Computed values

Crystal & Symmetry & System & experimental value & Theory & Remark & Work function Φ [eV] \\
\hline
Hf2Zr3C2N3 & I4/mmm & (110) surface, 4.6 Å film & - & r²SCAN & - & 2.44 \\
(100)-oriented B$_2$BaIrRh surface & I$\bar{4}$m2 & 3.9 Å thick film & - & MS-B86bl & - & 4.20 \\
(100)-oriented NiSi surface & Pmmn & 8.8 Å thick film & NiSi (Pnma): work function = 4.82 eV & WC & - & 4.82 \\
(110)-oriented CuNb$_5$Pt$_4$ surface & P4/mmm & 3.9 Å thick film & - & SG4 & - & 4.16 \\
(100)-oriented MoW$_2$ surface & I4/mmm & 11.0 Å thick film & - & HSE & - & 3.93 \\
(10$\bar{1}$0)-oriented AlGa$_2$Rh$_4$Y surface & R$\bar{3}$m & 3.7 Å thick film & - & GGA-PBEsol & - & 4.07 \\
(110)-oriented Pt$_4$RhV$_5$ surface & P4/mmm & 3.8 Å thick film & - & GGA-PBEsol & - & 4.71 \\
BaLaAu4 & I-4m2 & (100) surface, 6.3 Å film & - & HSE & - & 3.28 \\
PdNiF6 & R-3 & (10-10) surface, 4.3 Å film & - & HSE12 & doubtful: the run may have ended in a false, metastable or unconverged electronic or spin state & 8.94 \\
Sr2Ag2In & P4/mbm & (101) surface, 9.4 Å film & - & GGA-PBEsol & - & 2.71 \\
(100)-oriented GeNNiSr surface & P4/nmm & 5.6 Å thick film & - & HSE & - & 3.23 \\
orthorhombic BaNiO₂ & Cmcm & (100) facet, 14.1 Å thick & - & GAM & - & 3.08 \\
(110)-oriented HfMgZn$_2$ surface & Fm$\bar{3}$m & 9.1 Å thick film & - & GGA-PBEsol & - & 4.40 \\
(101)-oriented HfZn$_3$Zr$_2$ surface & P4/mmm & 12.4 Å thick film & - & mBEEF & - & 3.91 \\
(110)-oriented NbPd$_2$ surface & I4/mmm & 4.7 Å thick film & - & r²SCAN & - & 4.57 \\
(001)-oriented SnTi$_2$ surface & I4/mmm & 4.5 Å thick film & - & LDA & - & 3.58 \\
(100)-oriented CoFe$_2$Ni$_3$ surface & Cmmm & 3.5 Å thick film & - & HSE & doubtful & 4.13 \\
Ir6Al2B & - & (111) film, about 9 Å thick (on the ordered crystal's own axes) & - & r²SCAN & - & 5.41 \\
(001)-oriented Ga$_2$NbV$_2$ surface & C2/m & 14.5 Å thick film & - & GGA-PBEsol & - & 3.60 \\
ZrRhCuIn & - & (110) film, about 9 Å thick, with Co for the outermost Cu & - & vdW-DF3-opt2 & - & 4.24 \\
Au6AgIn2 & P42/mnm & (100) surface, 17.8 Å film & - & r²SCAN & - & 4.54 \\
(0001)-oriented NbRu$_3$ surface & P6$_3$/mmc & 8.7 Å thick film & - & rVV10 & - & 4.80 \\
Ca$_2$Mg$_4$Zn & - & (0001) thin film, approximately 15 Å thick, indexed in the unit cell of the ordered structure & - & HSE & - & 3.82 \\
TaSnSe2 & P-6m2 & (11-20) surface, 6.8 Å film & - & r²SCAN & - & 4.38 \\